Ga4AlAs3Sb2 [Cm], +1.6% biaxial strain in the (001) plane by PBE => energy relative to the unstrained cell 4.022 meV/atom, mean in-plane stress, positive in tension 1.601 GPa
AlGaZnO4 [#74], -0.5% (001) biaxial strain by PET-OMAD-S (machine-learned potential) => energy relative to the unstrained cell 0.393 meV/atom, mean in-plane stress, positive in tension -1.259 GPa
ZnAg6Si [#25], +2.25% (001) biaxial strain by PET-OMat-S (machine-learned potential) => energy relative to the unstrained cell 5.055 meV/atom, mean in-plane stress, positive in tension 2.054 GPa
ordered In0.5Ga0.5AlO3 [#146], +0.5% (0001) biaxial strain by MACE-MPA-0 (machine-learned potential) => energy relative to the unstrained cell 0.699 meV/atom, mean in-plane stress, positive in tension 2.216 GPa
Co3PtGeSi3 [#6], +2.4% (001) biaxial strain by PBEsol (remark: doubtful: it includes the strain energy of another functional's geometry) => energy relative to the unstrained cell 23.25 meV/atom
VTa3O10 [#6], -1.6% (001) biaxial strain by SevenNet-l3i5 (machine-learned potential) => energy relative to the unstrained cell 6.497 meV/atom, mean in-plane stress, positive in tension -5.232 GPa
Cu5In3O4 [#5], +2.25% (100) biaxial strain by PBE => energy relative to the unstrained cell 1.251 meV/atom, mean in-plane stress, positive in tension 0.690 GPa
ordered CdSe0.5Te0.5 [#156], +3% biaxial strain in (0001), no Poisson relaxation by PBE (remark: doubtful) => energy relative to the unstrained cell 14.20 meV/atom
Pb6S3SeTe2 [C2/m], -0.5% biaxial strain in the (100) plane by LDA => energy relative to the unstrained cell 0.472 meV/atom, mean in-plane stress, positive in tension -0.568 GPa
Sr2H2ClBr [#99], ε_[100] = -0.8%, uniaxial by PET-MAD-S 1.6+D3(BJ) (machine-learned potential) => energy relative to the unstrained cell 0.236 meV/atom, uniaxial stress, positive in tension -0.451 GPa
SiO2 [#139], +1.5% (001) biaxial strain by r2SCAN => energy relative to the unstrained cell 4.185 meV/atom, mean in-plane stress, positive in tension 2.784 GPa
Cd2Zn3S3Se2 [R3m], -3% uniaxial strain along [0001] by Stillinger-Weber (force field) => energy relative to the unstrained cell 7.335 meV/atom, uniaxial stress, positive in tension -3.409 GPa
one-dimensional long-period superstructure Cu3Pd [#123], +1.8% [001]/[100] shear strain by MEAM (force field) => energy relative to the unstrained cell 0.978 meV/atom, shear stress 1.448 GPa
Ge2SbPO [#8], -2.25% (100) biaxial strain by PBEsol => energy relative to the unstrained cell 8.897 meV/atom, mean in-plane stress, positive in tension -2.993 GPa
Hg3STe2 [P3m1], +1.5% uniaxial strain along [0001] by PET-OMAD-S (machine-learned potential) => energy relative to the unstrained cell 1.269 meV/atom, uniaxial stress, positive in tension 0.853 GPa
NbVN2 [P3m1], +1% biaxial strain in the (0001) plane, other dimensions held by PET-OMAD-S (machine-learned potential) => energy relative to the unstrained cell 4.036 meV/atom, mean in-plane stress, positive in tension 6.606 GPa